Calculated properties

crystal; space group; system; theory; remark; result; experiment
Sr2ZrTiO6; P4/mcc; -; SevenNet-0 (machine-learned potential); -; "highest zone-centre vibration of the computed cell 822.4 cm⁻¹; energy relative to the I4/m order 13.58 meV/atom"; -
MgO; -; sheet; LDA; doubtful; highest zone-centre vibration of the computed cell 671.3 cm⁻¹; -
CdO; Fm-3m; -; r²SCAN; -; highest zone-centre vibration of the computed cell 452.6 cm⁻¹; -
Mg4As2S; P3m1; P3m1 order with 25% unlike pairs; PET-OMat-S (machine-learned potential); -; "highest zone-centre vibration of the computed cell 395.9 cm⁻¹; energy relative to the P-6m2 order with 100% unlike pairs 98.09 meV/atom"; -
NiO; R-3m; +1.8% shear strain between [11-20] and [1-100]; PBE; -; "highest zone-centre vibration of the computed cell 428.8 cm⁻¹; largest spin moment on one atom 1.349 μB; energy relative to the unstrained cell 0.694 meV/atom; shear stress 1.367 GPa"; unstrained NiO (rhombohedral, R-3m): ordered moment = 2 μB (for Ni, neutron diffraction)
AgTaO3; R-3c; -; MACE-MPA-0 (machine-learned potential); -; highest zone-centre vibration of the computed cell 886.8 cm⁻¹; -
SnS; Imm2; -2.4% biaxial strain in the (010) plane; optB88-vdW; -; "highest zone-centre vibration of the computed cell 107.1 cm⁻¹; energy relative to the unstrained cell 14.57 meV/atom; mean in-plane stress, positive in tension -4.033 GPa"; -
Sr2RuNbO6; P4/mcc; -; MACE-MPA-0 (machine-learned potential); -; "highest zone-centre vibration of the computed cell 719.4 cm⁻¹; energy relative to the I4/m order 19.89 meV/atom"; -
Mn2AuIn; P4/mmm; -; MACE-MPA-0 (machine-learned potential); -; highest zone-centre vibration of the computed cell 182.8 cm⁻¹; -
simple cubic Ge; -; -; PET-OMat-S (machine-learned potential); -; highest zone-centre vibration of the computed cell 92.74 cm⁻¹; -
KNbO3; Pm-3m; -; PBEsol; -; highest zone-centre vibration of the computed cell 879.3 cm⁻¹; -
AgGaS2; Pmn21; on the lattice of InGaS2; r²SCAN; -; highest zone-centre vibration of the computed cell 442.9 cm⁻¹; -